Computed values

formula, space group, functional, remark, magnetic moment per atom [μB per atom]
zinc-blende SiC, -, r²SCAN, -, 0.00
FeRh3O6, R3, r2SCAN+U, -, 0.00
ScPt3B, P4mm, r²SCAN, -, 0.00
Sr3WO6, P21/c, r2SCAN+U, -, 0.00
ZnSb2, P41212, r2SCAN+rVV10, -, 0.00
BaAg2(O2)Br2, I4/mmm, r2SCAN+rVV10, -, 0.00
SOF2, Cm, r2SCAN+rVV10, -, 0.00
Cs2AlOHF5, C2/m, r2SCAN+rVV10, -, 0.00
MoZn2Ga, P4/mmm, r²SCAN, the magnetic order is undecided, 0.13
CuNbO3, R3c, r²SCAN, -, 0.00
Rb2O2, Immm, r²SCAN, -, 0.00
Cs6Cd6Te11, Pbam, r2SCAN+rVV10, -, 0.00
Sb2Te2S, R-3m, r2SCAN+rVV10, -, 0.00
KBaBiUO7, P21/m, HSE06, -, 0.00
ScInSeS, R3m, HSE06+D3, -, 0.00
Cu2AuNbTe4, P-42m, r2SCAN+rVV10, -, 0.00